Se0.35Ge0.3Te0.27Sb0.08 glass
functional: r2SCAN meta-GGA
remark: a learned potential made the glass
static relative permittivity ε_r: 17.642

Hf0.49Si0.26La0.25O1.88 glass
functional: r2SCAN meta-GGA
remark: a learned potential made the glass
static relative permittivity ε_r: 16.571

amorphous Y57Si29Al14 oxide
functional: r2SCAN meta-GGA
remark: a learned potential made the glass
static relative permittivity ε_r: 12.255

Zr0.58La0.42O1.79 glass
functional: r2SCAN meta-GGA
remark: a learned potential made the glass
static relative permittivity ε_r: 24.404

amorphous Ge38S47Te15
functional: r2SCAN meta-GGA
remark: a learned potential made the glass
static relative permittivity ε_r: 11.696

Si0.55Sr0.23P0.22O1.88 glass
functional: r2SCAN meta-GGA
remark: a learned potential made the glass
static relative permittivity ε_r: 5.896

Zn0.55Sn0.33W0.12O1.57 glass
functional: r2SCAN meta-GGA
remark: a learned potential made the glass
static relative permittivity ε_r: 15.264

hafnium zirconium oxynitride glass (Hf0.58Zr0.42O1.106N0.596)
functional: r2SCAN meta-GGA
remark: a learned potential made the glass
static relative permittivity ε_r: 25.389